Within r2SCAN meta-GGA, zeta-Mn2N is found to have a heat of formation of -0.46 eV atom⁻¹. CH in Pnma was studied in r²SCAN+rVV10, where its heat of formation equals 0.02 eV atom⁻¹. Within r²SCAN+U, Cu2(NH3)4SO4 in P-421c is found to have a heat of formation of -0.68 eV atom⁻¹. Within r²SCAN+rVV10, Zn2Sn2Sb3As in C2 is found to have a heat of formation of -0.11 eV atom⁻¹. Within r2SCAN meta-GGA, TaCuSi in Pnma is found to have a heat of formation of -0.42 eV atom⁻¹. MgGeTeO6 in P312 was studied in r2SCAN meta-GGA, where its heat of formation equals -1.62 eV atom⁻¹. Within r2SCAN meta-GGA, W2RhPt3 in Pmm2 is found to have a heat of formation of -0.34 eV atom⁻¹. Ni4GaO8 in I-4m2 was studied in r2SCAN meta-GGA, where its heat of formation equals -1.17 eV atom⁻¹.